O vacancy complexed with NH near the m-HfO2(001)/a-SiO2 heterointerface, distance from interface 1 into the amorphous SiO2: 2.0 Å | HISS (remark: one site in one model; not checked against measurements) | binding energy (positive if bound) relative to a free NH radical (charge +2 before and after) 1.48 eV | binding energy (positive if bound) relative to a free NH radical (charge +1 before and after) 4.38 eV | binding energy (positive if bound) relative to a free NH radical (Fermi level at mid-gap of monoclinic HfO2) 3.30 eV
single oxygen vacancy with an added NH unit near the amorphous SiO2/amorphous InGaZnO4 heterointerface, distance from interface 1 into the amorphous InGaZnO4: 2.2 Å | HSE (remark: one site in one model; a lower structure may be missing; includes a wider rearrangement of the stack; not checked against measurements) | binding energy (positive if bound) relative to a free NH radical (charge +2 before and after) 2.30 eV